Calculated properties

TlAgO2 (space group R-3m) by HSE06 with spin-orbit coupling where it matters, over all directions => electron band mass 0.24 m_e